Simulation summary

According to r2SCAN+D4, Ta2W2O11 in R-3m has a net moment of 0.0 μB per atom.

According to r2SCAN, Zr2Co2Pb in Cmmm has a net moment of 0.0 μB per atom.